Simulation summary

At the LAK on r2SCAN geometries level, an O atom (bonded to 1 Ga and 3 Zn; 2.86 Å from the defect) at an O vacancy holding two H (charge 0; as two H on metals; the missing O was bonded to 3 Zn; nearest metals Zn at 1.6 Å, Zn at 2.1 Å, Zn at 2.3 Å, Zn at 3.1 Å and In at 3.7 Å) in amorphous InGaZnO₄ cooled from the melt at 270 K/ps (remark: such values missed their lab check; a learned potential made the glass) shows an oxygen-17 quadrupolar coupling C_Q of -3.02 MHz.

According to DFT-HSE06, nitrogen substituting for oxygen (N_O) in low quartz (SiO₂) (net spin 1 μB at charge 0 and 0 μB at charge -1) has an acceptor ionization energy (0/-1) of 3.75 eV and a transition level ε(0/-1) measured down from the CBM of 4.08 eV.

At the DFT-HSE06 level, an O atom (bonded to 2 Ga at 1.92 to 1.93 Å and 2 Zn at 1.97 to 2.01 Å; 3.5 Å into the amorphous InGaZnO4 from the interface) in a stack of amorphous InGaZnO₄ with an amorphous Al₂O₃ overlayer (remark: one small model of the interface) shows a q_IAO(O) in the ground state of -1.00 e.

At the rev-vdW-DF2 level, the band of the Si-H stretch of SiH bonded to three Si (12 modes per cell) on Si(110), with one H on each top Si atom (1.3 nm² cell) shows an intensity-weighted band center in the harmonic approximation of 2065 cm-1.